First-principles data

| compound | symmetry | system | functional | remark | energy relative to its best terrace site [eV] |
|---|---|---|---|---|---|
| W (tungsten) | Im-3m, No. 229 | adsorbed F* on the (110) facet, (5 4 -1) vicinal without reconstruction, 11.6 Å wide terraces separated by steps running along [1-11], step-bound F with 2-fold coordination to edge W, F–F spacing 8.2 Å along the step | r²SCAN+rVV10 on rescaled PBEsol geometries | not checked against measurements | -0.99 |